LiGeP in R3m was studied in LDA, where its lowest optical phonon at the zone centre (negative if imaginary) equals 174.6 cm⁻¹.
Mg2CdO3 in P-3m1 was studied in r²SCAN, where its lowest optical phonon at the zone centre (negative if imaginary) equals 133.4 cm⁻¹, its mean lattice thermal conductivity at 300 K equals 10.66 W/(m K), its lattice thermal conductivity across the c axis at 300 K equals 11.77 W/(m K) and its mean lattice thermal conductivity at 300 K with a single isotope of each element equals 11.02 W/(m K).